Simulation summary

We ran r²SCAN on HSE06 geometries on the Cl–Ca complex (ClO–CaZr) in monoclinic ZrO2 (charge -2, spin 1/2, on the O site with 3 Zr at a mean 2.09 Å, about C1 symmetry, nucleus: Cl with 2 Zr at 2.44 to 2.47 Å, 3 O at 2.62 to 2.78 Å and 1 Ca at 2.66 Å, part of the defect, 2.47 Å from the atom with the most spin) (remark: the isotropic part lacks core polarization; in a test radical the isotropic part was over 25% off the all-electron value) and found that its a_iso(³⁵Cl) is -1.16 MHz and its ³⁵Cl dipolar hyperfine constant T (A∥ = a_iso + 2T) is -0.23 MHz.